Calculated properties

At the r2SCAN meta-GGA level, HfGeO4 (I41/a) shows a density of 8.44 g/cm³, an energy above competing phases of -18 meV/atom and a cohesive energy of 6.43 eV/atom.

According to r2SCAN+rVV10, rhombohedral CsCdN$_3$O$_6$ (R3) has a density of 4.05 g/cm³, an energy above competing phases of 98 meV/atom and a cohesive energy of 3.83 eV/atom.

At the r2SCAN meta-GGA level, hexagonal scandium germanide Sc$_5$Ge$_3$ (P6$_3$/mcm) shows a density of 4.57 g/cm³, an energy above competing phases of -107 meV/atom, a cohesive energy of 4.89 eV/atom and a states at Fermi level of 0.55 per eV per atom.

At the r2SCAN meta-GGA level, triclinic zirconium tin oxide Zr$_3$SnO$_8$ (P-1) shows a density of 6.07 g/cm³, an energy above competing phases of 41 meV/atom and a cohesive energy of 6.82 eV/atom.

According to r2SCAN+rVV10, trigonal zinc manganese sulfide Zn$_4$MnS$_5$ (P3m1) has a density of 4.02 g/cm³, an energy above competing phases of 10 meV/atom and a cohesive energy of 3.55 eV/atom.

According to r2SCAN meta-GGA, rhombohedral GaInAsP (R3m) has a density of 4.97 g/cm³, an energy above competing phases of 44 meV/atom and a cohesive energy of 3.29 eV/atom.

According to r2SCAN+rVV10, monoclinic tantalum sulfide Ta$_2$S$_3$ (P2$_1$/m) has a density of 8.67 g/cm³, an energy above competing phases of 59 meV/atom, a cohesive energy of 6.36 eV/atom and a states at Fermi level of 0.45 per eV per atom.

At the r2SCAN meta-GGA level, tetragonal K$_3$NbO$_8$ (I-42m) shows a density of 3.12 g/cm³, an energy above competing phases of 96 meV/atom and a cohesive energy of 4.16 eV/atom.

According to r2SCAN+rVV10, tetragonal silver aluminum telluride AgAlTe$_2$ (I-42d) has a density of 5.36 g/cm³, an energy above competing phases of -32 meV/atom and a cohesive energy of 3.38 eV/atom.

At the r2SCAN+rVV10 level, tetragonal indium tin telluride In$_2$SnTe (I-42d) shows a density of 5.51 g/cm³, an energy above competing phases of 21 meV/atom and a cohesive energy of 3.02 eV/atom.

At the r2SCAN+U+rVV10 level, rhombohedral NiGeO$_3$ (R-3) shows a density of 6.23 g/cm³ and an energy above competing phases of 24 meV/atom.

At the r2SCAN+rVV10 level, monoclinic BaAs$_2$P (C2/m) shows a density of 4.95 g/cm³, an energy above competing phases of 11 meV/atom and a cohesive energy of 3.78 eV/atom.

At the r2SCAN+D4 level, rhombohedral Bi2Te3 (R-3m) shows a density of 7.50 g/cm³ and an energy above competing phases of -64 meV/atom. As measured, Bi2Te3 (R-3m) has a density of 7.85 g/cm³ (rhombohedral).

At the r2SCAN meta-GGA level, orthorhombic platinum germanide PtGe$_2$ (Pnnm) shows a density of 10.64 g/cm³, an energy above competing phases of 16 meV/atom, a cohesive energy of 4.80 eV/atom and a states at Fermi level of 0.34 per eV per atom.

According to r2SCAN meta-GGA, Nb6InAl (Pm-3) has a density of 8.04 g/cm³, an energy above competing phases of 36 meV/atom, a cohesive energy of 5.71 eV/atom and a states at Fermi level of 1.37 per eV per atom.

According to r2SCAN+rVV10, orthorhombic Tb$_2$TeS$_2$ (Immm) has a density of 5.61 g/cm³ and an energy above competing phases of 27 meV/atom.